| formula | case | method | remark | result |
|---|---|---|---|---|
| adsorbate-free AlN(10-10) | band of the C-H stretch of CH3 bonded to N (the 5th highest in wavenumber of 6 such; one mode per cell) at the reacting site after the step Hf(NMe2)4 → Hf(NMe2)3* + NMe2*, lateral cell size 0.9 nm² | rev-vdW-DF2 | the product may have lower forms | d_avg of the bonds involved in the stretching mode 1.115 angstrom |
| α-cristobalite SiO2(101) with 4.9 single silanols per nm² | band of the Si-O stretch of OH bonded to Si (mixed with the motion of the slab's own bonds; one mode per cell) at the reacting site after the step O-HfBr3* + H2S → O-HfBr2(SH)* + HBr (earlier: HfBr4 binds at O-H and loses Br as HBr), 1.6 nm² cell | r²SCAN+rVV10 | the product may have lower forms | d_avg of the bonds involved in the stretching mode 1.615 angstrom; longitudinal Cartesian force constant between the bonded atoms 28.2 eV/Å²; contribution of the assigned motion to the band 71 % |
| ZnS(110) (B3 structure) with a partially dissociated H2S layer (1:1 with surface Zn, one-third present as SH + H) | band of the Mo-O stretch of O bonded to Mo (the lower in wavenumber of 2 such; one mode per cell) at the reacting site after the step S-H* + MoO2Cl2 → S-MoO2Cl* + HCl, lateral cell size 1.2 nm² | GGA-PBEsol | the product may have lower forms | d_avg of the bonds involved in the stretching mode 1.718 angstrom |
| bare ruthenium (0001) substrate | band of the C-O stretch of O bonded to C and Ru (the lower in wavenumber of 2 such; one mode per cell) at the reacting site before the step W(CO)5* → W(CO)4* + CO* (earlier: W(CO)6 dissociates at its bond to CO), lateral cell size 1.0 nm² | GGA-PBEsol | - | d_avg of the bonds involved in the stretching mode 1.241 angstrom |
| otherwise H-covered Si(110) | band of the antisymmetric Ge-H stretch of GeH3 bonded to Ge (one mode per cell) at the reacting site after the step Ge2H6(g) → GeH3* + GeH3* (at two bonded surface atoms (bare Si and bare Ge)), 1.3 nm² cell | GGA-PBEsol | the product may have lower forms | d_avg of the bonds involved in the stretching mode 1.539 angstrom |
| MgO(111) surface carrying 13.1 bridging OH groups per nm² | band of the C-H stretch of CH3 bonded to N (the 3rd highest in wavenumber of 3 such; 6 modes per cell) at the reacting site after the step O-H* + Hf(NMe2)4 → O-Hf(NMe2)3* + HNMe2, lateral cell size 0.9 nm² | r²SCAN+rVV10 | the product may have lower forms | d_avg of the bonds involved in the stretching mode 1.109 angstrom; longitudinal Cartesian force constant between the bonded atoms 25.2 eV/Å² |
| hydroxylated α-Al2O3(0001) with a bridging OH density of 15.3 nm⁻² | band of the Al-O stretch of OH bonded to two Al (3 modes per cell) at the reacting site after the step O-H* + HfI4 → O-HfI3* + HI, lateral cell size 1.4 nm² | GGA-PBEsol | the product may have lower forms | d_avg of the bonds involved in the stretching mode 1.816 angstrom |
| adsorbate-free InP(110) | band of the In-Cl stretch of Cl bonded to In (one mode per cell) at the reacting site after the step HfCl4 → HfCl3* + Cl*, lateral cell size 1.5 nm² | rev-vdW-DF2 | the product may have lower forms | d_avg of the bonds involved in the stretching mode 2.404 angstrom |
| bare hexagonal-structure La2O3(0001) slab | band of the antisymmetric La-O stretch of O bonded to three La and Mo (mixed with the La-O stretch of O bonded to La and Mo; 2 modes per cell) at the reacting site after the step MoO2Cl2 → MoO2Cl* + Cl*, lateral cell size 1.2 nm² | rev-vdW-DF2 | the product may have lower forms | d_avg of the bonds involved in the stretching mode 2.354 angstrom |
| bare molybdenum (110) substrate | band of the C-H stretch of CH bonded to two C and three Mo (the lower in wavenumber of 2 such; one mode per cell) at the reacting site after the step Pt(MeCp)Me3 → Pt(MeCp)Me2* + Me*, lateral cell size 1.1 nm² | r²SCAN+rVV10 | other bonds also changed, which the equation doesn't show; the product may have lower forms | d_avg of the bonds involved in the stretching mode 1.104 angstrom; longitudinal Cartesian force constant between the bonded atoms 27.3 eV/Å² |
| hydroxylated m-ZrO2(001) surface at a bridging OH coverage of 7.5 nm⁻² | band of the O-H stretch of OH bonded to Hf and two Zr (one mode per cell) at the reacting site after the step O-H* + HfCl4 → O-HfCl3* + HCl, lateral cell size 1.1 nm² | rev-vdW-DF2 | the product may have lower forms | d_avg of the bonds involved in the stretching mode 0.976 angstrom |
| amorphous HfO2 surface model (OH coverage = 6.7 nm⁻²) | band of the symmetric C-H stretch of CH3 bonded to Si (3 modes per cell) at the reacting site after the step O-H* + SiMe3(NMe2) → O-SiMe3* + HNMe2, lateral cell size 1.2 nm² | GGA-PBEsol | one small patch, and a learned potential made the glass; the product may have lower forms | d_avg of the bonds involved in the stretching mode 1.105 angstrom |
| bare Al(111) | band of the Al-Cl stretch of Cl bonded to Al and Mo (3 modes per cell) at the reacting site after the step MoOCl4 → MoOCl3* + Cl*, 1.1 nm² cell | r²SCAN+rVV10 | the product may have lower forms | d_avg of the bonds involved in the stretching mode 2.318 angstrom; longitudinal Cartesian force constant between the bonded atoms 4.7 eV/Å²; contribution of the assigned motion to the band 56 % |
| amorphous InGaZnO4 surface model (OH coverage = 6.9 nm⁻²) | band of the symmetric Sn-C stretch of CH3 bonded to Sn (one mode per cell) at the reacting site before the step O-SnMe3* + H2O → O-SnMe2(OH)* + CH4 (earlier: SnMe4 binds at O-H and loses Me as CH4), lateral cell size 1.2 nm² | GGA-PBEsol | one small patch, and a learned potential made the glass | d_avg of the bonds involved in the stretching mode 2.136 angstrom |
| β-Si3N4(0001) with surface densities of 6.0 nm⁻² for NH2 and 6.0 nm⁻² for NH | band of the antisymmetric Si-N stretch of NH2 bonded to two Si (one mode per cell) at the reacting site after the step N-H* + MoF6 → N-MoF5* + HF, lateral cell size 1.5 nm² | GGA-PBEsol | other bonds also changed, which the equation doesn't show; the product may have lower forms | d_avg of the bonds involved in the stretching mode 1.821 angstrom |
| Ge(100)-(2×1), with one SH and one H on each dimer, and every SH on the same side of the row | band of the Hf-Cl stretch of Cl bonded to Hf (the higher in wavenumber of 2 such; one mode per cell) at the reacting site after the step S-H* + HfCl4 → S-HfCl3* + HCl, 1.3 nm² cell | rev-vdW-DF2 | the product may have lower forms | d_avg of the bonds involved in the stretching mode 2.304 angstrom |